DFT results

compound & system & functional & remark & quadrupole coupling C_Q of ¹⁷O [MHz] \\
\hline
amorphous In2O3 & O atom (bonded to 4 In; 3.07 Å from the defect) at interstitial H (charge -1; as H on metal; nearest metals In at 2.0 Å, In at 2.1 Å, In at 2.4 Å, In at 2.8 Å and In at 3.3 Å) & HSE06 on r2SCAN geometries & such values missed their lab check; a learned potential made the glass; usually not the lowest form at this charge & -2.03 \\
amorphous Ga-Zn oxide (Ga:Zn = 1:2) & O atom (bonded to 2 Ga and 2 Zn; 3.12 Å from the defect) at an O vacancy (charge 0; the missing O was bonded to 2 Ga and 2 Zn; nearest metals Ga at 1.5 Å, Zn at 1.5 Å, Ga at 1.9 Å, Zn at 2.9 Å and Ga at 3.5 Å) & LAK on r2SCAN geometries & such values missed their lab check; a learned potential made the glass & -2.02 \\